Calculated properties

## TaAl4 (C2/m)
DFT (PBE) results
DOS near E_F (about ±0.4 eV): 0.504 states/eV per atom
maximum zone-centre phonon frequency ω_max of the modelled cell: 359.2 1/cm

## ZrWTi2C4 (R-3m), (11-20) surface, 6.2 Å film
DFT (PBEsol) results
surface energy σ: 3.36 J/m^2

## TiMoS4 (P-6m2), Sb substituting for S (next to 3 Mo), 1 in 16
PBE+D3(BJ) results
DOS near E_F (about ±0.4 eV): 0.446 states/eV per atom

## InGaSeTe, neutral In vacancy in a sheet, 36-atom cell
DFT (PBEsol) results
remark: doubtful
electron work function: 4.98 eV

## Al2PSb (P-4m2), neutral Al-on-Sb antisite, 32-atom cell, from the pure elements
SevenNet-l3i5 (machine-learned potential) results
formation energy: 1.52 eV

## Ga6TeSe2S3, 2D sheet
DFT (PBEsol) results
remark: doubtful
electron affinity (EA): 3.98 eV

## CaMg2S3O12 (P6_3/m), magnesium-site lithium (Li_Mg), 1 of 4 replaced
DFT (PBE) results
net spin magnetization integrated over the cell: 0.999 Bohr magnetons
highest spin magnetic moment among all atomic sites: 0.055 Bohr magnetons

## B2 LiHg, neutral interstitial hydrogen atom (H_i), 32-atom host supercell
RPBE results
DOS near E_F (about ±0.4 eV): 0.304 states/eV per atom